First-principles data

At the HSE06 on r²SCAN geometries level, an O atom (bonded to 1 Ga and 2 Zn; 3.30 Å from the defect) at interstitial H (charge -1; as a hydroxyl; nearest metals Ga at 2.6 Å, Zn at 2.6 Å, Zn at 2.7 Å, In at 3.0 Å and Ga at 3.2 Å) in amorphous InGaZnO4 (a-InGaZnO4) (remark: such values missed their lab check; a learned potential made the glass; it may ionize in a larger cell; metals trap two of the electrons, and in HSE06 such forms are almost never as stable as charge +1; includes a lasting rearrangement of the glass) shows a C_Q (e²qQ/h) of ¹⁷O of -4.20 MHz.